DFT results

the gas-phase dissociation TeH(NMe2) → TeH + NMe2 was studied in PBE0-D3(BJ)//ωB97X-D3(BJ) (remark: not checked against measurements), where its bond dissociation energy at 0 K equals 1.59 eV. the gas-phase dissociation Mn(MeCp)(CO)3 → Mn(MeCp)(CO)2 + CO was studied in ωB97M-V//ωB97X-D3(BJ) (remark: not checked against measurements; the double hybrid and the other functionals disagree; a ground state's spin is unsure), where its bond dissociation energy at 0 K equals 1.83 eV. bond scission in a free Ga(NCO)₃ molecule to form Ga(NCO)₂ and NCO was studied in ωB97M-V//ωB97X-D3(BJ) (remark: not checked against measurements), where its bond dissociation energy at 0 K equals 4.19 eV. the gas-phase dissociation TiCp(NH2) → Ti(NH2) + Cp was studied in ωB97M-V//ωB97X-D3(BJ) (remark: not checked against measurements), where its bond dissociation energy at 0 K equals 4.39 eV. Within B2GP-PLYP-D3(BJ)//ωB97X-D3(BJ), the gas-phase dissociation RuF2(NH2) → RuF2 + NH2 (remark: not checked against measurements; a ground state's spin is unsure) is found to have a bond dissociation energy at 0 K of 2.10 eV. the gas-phase dissociation SiMe3Cl → SiMe3 + Cl was studied in CCSD(T)//ωB97X-D3(BJ) (remark: not checked against measurements), where its bond dissociation energy at 0 K equals 5.04 eV. the dissociation of POF into PF and O in the gas phase was studied in B2GP-PLYP-D3(BJ)//ωB97X-D3(BJ) (remark: not checked against measurements), where its bond dissociation energy at 0 K equals 6.93 eV. the gas-phase dissociation Ru(OMe) → Ru + OCH3 was studied in PBE0-D3(BJ)//ωB97X-D3(BJ) (remark: not checked against measurements; an atom's spin-orbit lowering may be too small), where its bond dissociation energy at 0 K equals 2.63 eV. the gas-phase dissociation SnH2Cl → SnHCl + H was studied in ωB97M-V//ωB97X-D3(BJ) (remark: not checked against measurements), where its bond dissociation energy at 0 K equals 1.59 eV. the dissociation of SiF₂(OSiH₃) into SiF(OSiH₃) and F in the gas phase was studied in r²SCAN-D4//ωB97X-D3(BJ) (remark: not checked against measurements), where its bond dissociation energy at 0 K equals 4.84 eV. Within B2GP-PLYP-D3(BJ)//ωB97X-D3(BJ), the gas-phase dissociation Se(CF3)Cl → SeCl + CF3 (remark: not checked against measurements) is found to have a bond dissociation energy at 0 K of 2.42 eV. Within r²SCAN-D4//ωB97X-D3(BJ), the gas-phase dissociation Ir(EtCp)(CO)2 → Ir(CO)2 + EtCp (remark: not checked against measurements) is found to have a bond dissociation energy at 0 K of 4.08 eV.